First-principles data

Compound & Symmetry & System & Method & Remark & Result & measured \\
\hline
orthorhombic BiSc$_{2}$F$_{9}$ & Cmmm, no. 65 & - & PET-MAD-S 1.6 (machine-learned potential) & - & lowest optical-branch frequency at the BZ center (negative for an imaginary mode) -147.5 cm⁻¹ & - \\
PdNiGeSi & Pm & - & DFT-PBEsol & - & volume per atom 14 Å³ per atom & - \\
Pb2ZrNbO6 & P4/mmm & at 4 GPa & DFT-r2SCAN & - & length of lattice vector a 5.772 Å; lattice parameter c 4.085 Å; calculated density 8.472 g/cm3; ⟨d$_{NN}$⟩ 2.188 Å; d$_{min}$(O–first shell) 1.995 Å; maximum distance from O to its first-shell neighbors 2.087 Å & - \\
HgZn2SeTe2 & P3m1 & - & PET-OMat-S (machine-learned potential) & - & VRH shear modulus G 9.98 GPa; Young's modulus E in the Hill approximation 27.67 GPa; elastic constant C$_{11}$ 62.56 GPa; elastic constant C$_{12}$ 28.92 GPa; elastic constant C$_{13}$ 27.33 GPa; elastic constant C$_{33}$ 73.81 GPa & - \\
trigonal HgZnOSe & P3m1, no. 156 & - & DFT-PBEsol & - & volume per atom 19 Å³ per atom & - \\
Ta3Nb4N7 & C2/m & - & MS2 & - & average DOS within approximately ±0.4 eV of the Fermi level 0.374 states/eV per atom & - \\
rhombohedral BiScS$_{3}$ & R3c, no. 161 & external pressure of 0.5 GPa & DFT-PBEsol & - & volume per atom 23 Å³ per atom & - \\
monoclinic MgCu$_{2}$SnSe$_{4}$ & C2/m, no. 12 & - & PET-OMAD-S (machine-learned potential) & doubtful: it relaxed to a cell whose proportions differ from the given one's by over 8%; without LO-TO splitting & top zone-centre optical mode 224 cm⁻¹ & - \\
Y4Sc3InN8 & P2/m & - & DFT-PBE & doubtful: it includes the strain energy of another functional's geometry & enthalpy of formation -1.7 eV atom⁻¹ & - \\
orthorhombic ordered InTe$_{0.5}$S$_{0.5}$ & Fmmm, no. 69 & ε = +1.6% along [001], all other strain components zero & DFT-r2SCAN & - & ⟨d$_{NN}$⟩ 2.830 Å; d$_{min}$(S–first shell) 2.507 Å; maximum distance from S to its first-shell neighbors 2.507 Å & - \\
orthorhombic TiTaNbRu$_{3}$ & Pmm2, no. 25 & - & DFT-PBE & - & average DOS within approximately ±0.4 eV of the Fermi level 0.797 states/eV per atom & - \\
zinc-blende hafnium(III) nitride & - & - & PET-OMAD-S (machine-learned potential) & - & elastic-constant Debye temperature T$_{D}$ 355.4 K & HfN (B1, Fm-3m): Debye temperature = 421 K (calorimetric, computed per mole of metal atoms, not per mole of all atoms, low-temperature specific heat) \\
orthorhombic CSi$_{7}$ & Pmm2, no. 25 & - & DFT-PBEsol & - & volume per atom 17 Å³ per atom & - \\
cubic zinc thioindate & - & - & revPBE & - & calculated energy band gap 1.5 eV & band gap = 2.4 eV (spinel, 80 K, photoluminescence and resonant Raman) \\
MoReSe4 & P-6m2 & - & rVV10 & - & volume per atom 21 Å³ per atom & - \\
NbSe2 & - & sheet, +0.5% uniaxial strain in its plane, at right angles to a shortest lattice vector & DFT-r2SCAN & - & average DOS within approximately ±0.2 eV of the Fermi level 0.899 states/eV per atom & - \\
cubic KScTi$_{2}$O$_{6}$ & Fm$\bar{3}$m, no. 225 & - & DFT-PBE & - & CBM effective mass 0.59 m0 & - \\
rhombohedral NaCu$_{3}$O$_{2}$ & R$\bar{3}$m, no. 166 & - & DFT-PBEsol & doubtful & enthalpy of formation -0.6 eV atom⁻¹ & - \\
trigonal gadolinium scandium oxide (GdScO$_{3}$) & P3m1, no. 156 & - & MACE-MPA-0 (machine-learned potential) & - & lowest optical-branch frequency at the BZ center (negative for an imaginary mode) 134.5 cm⁻¹ & - \\
trigonal TiMo$_{4}$Cr$_{3}$N$_{8}$ & P3m1, no. 156 & external pressure of 6 GPa & LAK & - & average DOS within approximately ±0.4 eV of the Fermi level 0.516 states/eV per atom & - \\
rhombohedral PbHgS$_{2}$ & R3m, no. 160 & - & rev-vdW-DF2 & - & calculated energy band gap 0.8 eV & - \\
monoclinic SnSSe & C2/m, no. 12 & ε_[010] = +0.5%, uniaxial & PBE+D3(BJ) & - & E$_{strained}$ − E$_{unstrained}$ 0.183 meV atom⁻¹; uniaxial stress (tension positive) 0.486 GPa & - \\
orthorhombic W$_{4}$PtSi$_{7}$ & Amm2, no. 38 & external pressure of 4 GPa & DFT-r2SCAN & - & volume per atom 14 Å³ per atom & - \\
defect chalcopyrite zinc aluminum selenide & - & - & DFT-PBE & - & lowest optical-branch frequency at the BZ center (negative for an imaginary mode) 80.38 cm⁻¹ & - \\